DFT results

| Crystal | System | Method | Remark | dNN(Cr–S) at q = +3 [Å] | dNN(Cr–S) at q = +2 [Å] |
|---|---|---|---|---|---|
| 1T-HfS₂ | Cr interstitial (Crᵢ) | DD-RSH-CAM | this charge state isn't settled | 2.45 | 2.50 |